{"compound": "LiZn2BO4", "space_group": "Pmn21", "method": "r2SCAN", "density [g/cm³]": 4.65, "energy above competing phases [meV/atom]": 13, "cohesive energy [eV/atom]": 4.85}
{"compound": "CaAu3Ge", "space_group": "P4/nmm", "method": "r2SCAN", "formation energy [eV/atom]": -0.49}